1. Pt2Si3 (No. 194): GGA-PBEsol density 9.97 g/cm³, energy above competing phases 6 meV/atom, states at Fermi level 0.27 per eV per atom
2. chalcopyrite copper gallium telluride, no spin: r²SCAN+rVV10 density 6.00 g/cm³, cohesive energy 3.36 eV/atom [expt.: CuGaTe2 (I-42d): cohesive energy = 3.239 eV per atom (heat of atomization); CuGaTe2 (chalcopyrite, I-42d): density = 5.99 g/cm³]